aqueous conversion of [Hf(C8H4O4)(OH)2(H2O)3] (distorted pentagonal bipyramidal, singlet, ligand bound by 2 carboxyl O) to [Hf(C8H5O4)(OH)3(H2O)2] (octahedral, singlet, ligand bound by 1 carboxyl O, protonated at carboxyl O), balanced by liquid water; ligand, in any protonation state: phthalate by PBE0-D3(BJ)/SMD//B3LYP-D4 with no outer waters (remark: not checked against measurements) → standard-state Gibbs free energy change (25 °C) -7.3 kJ mol⁻¹
interstitial Bi in amorphous W4N, initial guess: largest voids, structure relaxed, mean across sites by r2SCAN (remark: not checked against measurements; a learned potential made the glass; the glass settled further at some sites) → heat of solution relative to bulk Bi 3.34 eV
bare Pt(111) surface, ordered monolayer of the amine C8H19N (R-NH2 → RNH2*, R = octyl), coverage 4.28 molecules nm⁻², 2 per surface cell by rev-vdW-DF2 (remark: this kind of calculation missed its lab check; such changes were mostly too negative) → change in work function after coating (Δφ) -3.39 eV
monoclinic HfO2 in P21/c, C on O's site next to interstitial Li, charge 0, spin 1/2, on the O site with 4 Hf at a mean 2.20 Å, about C1 symmetry, nucleus: O with 3 Hf at 2.07 to 2.17 Å and 1 Li at 2.08 Å, 2.79 Å from the atom with the most spin by r2SCAN on HSE06 geometries (remark: in a test radical the isotropic part was over 25% off the all-electron value) → a_iso(¹⁷O) -9.35 MHz, ¹⁷O anisotropic HFCC A_aniso (A∥ = A_iso + 2A_aniso) -3.41 MHz
amorphous Ga-Zn oxide (Ga:Zn = 1:1), O atom (bonded to 2 Ga and 1 Zn; 3.69 Å from the defect) at interstitial H (charge +1; as a hydroxyl; nearest metals Ga at 2.4 Å, Zn at 2.4 Å, Ga at 2.7 Å, Ga at 2.7 Å and Zn at 2.9 Å) by HSE06 on r2SCAN geometries (remark: such values missed their lab check; a learned potential made the glass; includes a lasting rearrangement of the glass) → ¹⁷O QCC (C_Q) 5.93 MHz
C diffusion along the (21-31) twin boundary in hcp Ru by RPBE (remark: the same calculation in r2SCAN missed its lab check) → energy penalty for substitutional occupancy by C relative to its most stable state there 1.25 eV, energy penalty for interstitial occupancy by C relative to its most stable state there 0.00 eV
the aqueous cleavage of the Hf-O bond of Hf(OH)3-OHf(OH)3 (a cluster model of HfO2) by H2O2 (keeping its O-O bond), 3 further explicit waters, etchant at 1 mol/L, a path on which the metal first binds the new group by B3LYP-D4/C-PCM (remark: this method missed its lab check; the metal has fewer neighbors than in many solids, so may react far more easily than its film; the metal may hold too few waters; ωB97M-V's barriers on metals are below measured ones; forms with a further bridge, which can be much lower, were left out) → free energy difference at 25 °C between the two points that fix the ωB97M-V barrier (upper minus lower) 45.4 kJ mol⁻¹
initial complex formed between WO(CH3O)2F2 and CH3OH in the gas phase before protolytic cleavage to WO(CH3O)3F and HF, singlet spin state by ωB97X-D3(BJ) → tungsten–fluorine distance for the bond that the reaction cleaves 1.92 Å, W-F Mayer bond order (bond broken by the reaction) 0.86, hydrogen–oxygen distance for the bond that the reaction cleaves 0.97 Å, H-O Mayer bond order (bond broken by the reaction) 0.94, W-O bond distance (bond that forms during the reaction) 2.42 Å, MBO(W–O) for the bond formed during the reaction 0.23
cubic C (carbon) in No. 227, Se at a substitutional site, charge +1, spin 1/2, about Cs symmetry, nucleus: C with 4 C at 1.52 to 1.56 Å, 2.46 Å from the atom with the most spin by PBEsol on HSE06 geometries → A_iso(¹³C) 43.3 MHz, ¹³C anisotropic hyperfine parameter b (A∥ = a + 2b) 0.68 MHz, site spin magnetisation (Voronoi-cell integration) 0.023 electrons
cubic AlAs8Ga7 in No. 216, Ta in an interstitial position, ordered compound, μi set to the pure elements by HSE06 (remark: a lower state may be missing; a hybrid suits this metal reservoir poorly; not checked against measurements) → ΔHf (EF = E_VBM + Eg/2) 3.71 eV, most stable charge state with the Fermi level at midgap 2 e, formation energy at the VBM for charge state +2 2.22 eV, formation energy at the VBM for charge state +1 3.08 eV, formation energy at the VBM for charge state 0 4.37 eV
(101) surface of α-cristobalite SiO2 with 4.9 Q³ silanols/nm², band of the O-H stretch of weakly hydrogen-bonded OH bonded to Si (the higher in wavenumber of 2 such; 2 modes per cell) at the reacting site before the step Hf-O-H* + ZrCl4 → Hf-O-ZrCl3* + HCl (earlier: HfCl4 binds at O-H and loses Cl as HCl, then H2O replaces the grafted group's Cl with OH, releasing HCl (three times)), A_cell = 1.6 nm² by r2SCAN+rVV10 (remark: such values missed their lab check in r2SCAN+rVV10; rough for a hydrogen-bonded group) → anharmonic vibrational frequency in the Morse approximation 3571 cm⁻¹
tungsten interstitial in methylated silica glass (SiCOH) with two methyls per three silicon atoms, q = 0, average of the lowest-energy sites of the cells by HSE06 on r2SCAN geometries (remark: not checked against measurements; the glass is a bond-switching model) → solution energy relative to a free W atom -2.42 eV
amorphous Al2SiO5, reaction Al-O + HBr → Al-Br + H-O of one molecule with one Al-O bond, at one 1.81 Å bond picked as typical, with the attacked Al bonded to 4 O, and the leaving O to 3 Al at angles of 110° and 115° to the bond by r2SCAN+rVV10 (remark: barely checked against measurements; a learned potential made the glass; other bonds change too; probably about 0.2 eV too low, to judge by coupled cluster on molecules; the search is unsure in glasses with a metal; the attacked bond doesn't fully break) → energy of the transition state with respect to the separated reactants (free molecule and glass) 3.02 eV, reaction barrier measured from the molecule's most stable state beside the bond 1.18 eV
β-trisilicon tetranitride, P incorporated on the Si sublattice adjacent to P incorporated on the Si sublattice, total spin moment of 1 μB in the +1 charge state and 0 μB in the 0 charge state, with a metastable structure in the 0 charge state by DD-r2SCAN (remark: one charge is never the lowest (negative U); such barriers missed their lab check, and real ones can be far lower) → height of the crossing point above the initial-state minimum in the configuration coordinate diagram, electron capture at q = +1 1.30 eV, Marcus electron-capture barrier, q = +1 0.55 eV, classical activation energy for hole capture at charge 0, from the CC diagram 1.17 eV, Marcus barrier for hole capture in charge state 0 0.79 eV
In monomer at a close-packed step on W(110) by transition-state theory on PBEsol with r2SCAN+rVV10's prefactor (remark: the same calculation in r2SCAN+rVV10 missed its lab check on barriers) → intralayer hop rate per path on the terrace, 25 °C 8e+07 s⁻¹, intralayer hop rate per path on the terrace, 100 °C 6.3e+08 s⁻¹, intralayer hop rate per path on the terrace, 250 °C 6.7e+09 s⁻¹, intralayer hop rate per path on the terrace, 400 °C 2.5e+10 s⁻¹
reaction Rh(CH2CHCHCH2)(Cp)* → Rh(Cp)* + CH2CHCHCH2* on Rh(111) precovered with 7.6 CO per nm², lateral cell area: 1.57 nm² by harmonic transition-state theory on RPBE//rev-vdW-DF2 (remark: a lower path may have been missed; DFT didn't follow the whole path; may be too fast, as any rise to the separated fragments isn't counted) → decadic logarithm of the reactive sticking coefficient at 300 °C in the absence of blocking by the layer -26.5
hexagonal lanthanum(III) oxide, Y incorporated on the La sublattice adjacent to Y incorporated on the La sublattice, charge +1, spin 1/2, about Cs symmetry, nucleus: O with 2 Y at 2.28 Å, 1 O at 2.36 Å and 2 La at 2.50 to 2.74 Å, 2.36 Å from the atom with the most spin by r2SCAN on HSE06 geometries → CQ(¹⁷O) -6.58 MHz, site spin magnetisation (Voronoi-cell integration) 0.380 electrons
In-Ga-Zn oxide (amorphous, 3:1:1 metal atomic ratio), Ga atom (neighbours O at 1.83, 1.88 and 1.88 Å; H at 1.63 Å; nearest metal Ga at 3.14 Å; 1.63 Å from the defect) at an O vacancy holding two H (charge 0; as two H on metals; the missing O was bonded to 2 In and 1 Ga; nearest metals In at 1.8 Å, Ga at 2.0 Å, In at 2.9 Å, Zn at 3.1 Å and In at 3.3 Å) by HSE06 on r2SCAN geometries (remark: such values missed their lab check; a learned potential made the glass; includes a lasting rearrangement of the glass) → ⁷¹Ga NMR quadrupolar coupling parameter C_Q 8.8 MHz, EFG asymmetry parameter η 0.81
rhombohedral lanthanum aluminum oxide, Pb incorporated on the Al sublattice, atoms exchanged with reservoirs of the pure elements by r2SCAN with HSE06 band edges (remark: not checked against measurements) → ΔHf (EF = E_VBM + Eg/2) 8.89 eV, most stable charge state with the Fermi level at midgap 1 e
monoclinic ZrO2 in P21/c, N on O's site next to Y on Zr's site, charge +1, at a 3-fold site of O, C1 symmetry by RPBE at r2SCAN's lattice → length of the defect's N-O bond 1.395 Å
2H-WSe2 (P63/mmc) with Br on 6.25% of the Se sites (2.0×10²¹ cm⁻³), bulk layered crystal, periodic array of neutral dopants, at the undoped r2SCAN+rVV10 lattice, no spin-orbit coupling by r2SCAN on r2SCAN+rVV10 geometries (remark: the same calculation in HSE06 missed its lab check; the band is ill-defined at some k-points; the mass is rough, as the band is strongly mixed; the sampled k-points may miss some valleys) → m*e,opt 0.755 m0, plasma energy Ep without background dielectric screening 1.92 eV
outward diffusion of H at the Mo(100) surface, the most weakly bound atom of an adsorbed layer of 10.1 H atoms/nm² (8 per cell), with the others left on the surface, from its most stable site 2.15 to 4.3 Å deep to that up to 2.15 Å deep, no tunneling by RPBE + harmonic transition-state theory on rescaled rev-vdW-DF2 geometries and vibrations (remark: not checked against measurements) → decadic logarithm of the 200 °C rate coefficient in s⁻¹ 11.2, decadic logarithm of the 300 °C rate coefficient in s⁻¹ 11.5, decadic logarithm of the 400 °C rate coefficient in s⁻¹ 11.8
the intermediate in the aqueous cleavage of the Si-Si bond of Si(OH)3-SiH2PH2 (a cluster model of phosphorus-doped silicon) by F⁻, 3 further explicit waters, etchant at 1 mol/L, associative path; at this point: adduct by ωB97M-V/SMD//B3LYP-D4 → Wiberg bond index of the Si–Si bond to the leaving group 0.85, intrinsic atomic orbital partial charge on the central silicon atom 1.57 e, partial charge on the leaving silicon from intrinsic atomic orbital analysis 0.25 e, Si-F WBO (newly formed bond) 0.43
near-interface Ga dangling bond (N3 backbonds) + NH2, Si3N4 on polar Al0.25Ga0.75N, in Al0.25Ga0.75N, 0.6 Å from the metal-polar Al0.25Ga0.75N(0001)/Si3N4 interface (no. 1) by HSE06 (remark: one site in one model; a metastable level; the glass itself may hold the carrier; a lower structure may be missing; the passivant also bonds to other atoms; the carrier is trapped on other atoms nearby; its depth differs with its charge; this method missed its lab check) → defect transition level (+2/+1) above EV of Al0.25Ga0.75N 0.89 eV, defect transition level (+2/0) above EV of Al0.25Ga0.75N 0.76 eV, defect transition level (+1/0) above EV of Al0.25Ga0.75N 0.63 eV